Calculated properties

* Ga5NP3As(11-20) surface (R3m, No. 160), 3.8 Å film: r2SCAN+D3(BJ) theoretical lowest direct bandgap 2.538 eV